Computed values

DFT (r2SCAN) run on InGaZnO4 in a low-density amorphous state at 5.24 g/cm³, Ga atom (bonded to 4 O; 3.73 Å from the defect) at interstitial H (charge -1; as a hydroxyl; nearest metals Ga at 2.5 Å, Zn at 2.5 Å, In at 2.7 Å, Zn at 3.0 Å and In at 3.1 Å) (remark: not checked against measurements; a learned potential made the glass; it may ionize in a larger cell; metals trap two of the electrons, and in HSE06 such forms are almost never as stable as charge +1; includes a lasting rearrangement of the glass; without the cell's charged background, about 0.2 eV higher per unit of positive charge; with the core hole its sign may differ) finished: initial-state Ga 1s core-level binding energy shift relative to the Ga average in the defect-free film = -0.14 eV, Ga 1s BE shift (initial state only, same atom, defective minus pristine) = -0.05 eV
transition-state theory on HSE06-D3(BJ)//r2SCAN+rVV10 run on a-SiO2 (4.1 OH/nm²), reaction O-H* + Ti(NMe2)4 → O-Ti(NMe2)3* + HNMe2 (Ti(NMe2)4 = tetrakis(dimethylamido)titanium) at a full inhibitor layer of bis(dimethylamino)dimethylsilane (bound by SiMe2(NMe2)2 + H* → SiC4H12N* + C2H7N; 2.1 per nm²), less one molecule per cell,, 1.45 nm² cell, gas at 10 Pa (remark: not checked against measurements; one patch of a glass that a learned potential made; the reference layer relaxed to a lower form; the slab has a lower form; with estimated vibrations) finished: log10(r_net / s⁻¹) per site at 150 °C, competing reactions neglected = 4.1, log10(r_net / s⁻¹) per site at 250 °C, competing reactions neglected = 3.2, log10(r_net / s⁻¹) per site at 350 °C, competing reactions neglected = 2.2